Calculated properties

Formula  Case  Method  Remark  Result
the reaction SiH3CH3* → CH3* + SiH3* on Si-terminated NiSi2(111) precovered with 5.2 CH3 per nm²  1.15 nm² cell  r²SCAN+rVV10//rev-vdW-DF2  the same calculation in rev-vdW-DF2 missed its lab check on clean surfaces' barriers; it binds differently on the clean surface  ETS(covered) − ETS(clean), both relative to the gas phase 0.24 eV
GaN  Fe(Ga)-S(N) complex, charge +1, spin 5/2, about C3v symmetry  DD-PBE0 on HSE06 geometries  -  total net spin on iron atoms 4.00 electrons; total net spin on gallium atoms 0.12 electrons; total net spin on nitrogen atoms 0.75 electrons; total net spin on sulfur atoms 0.13 electrons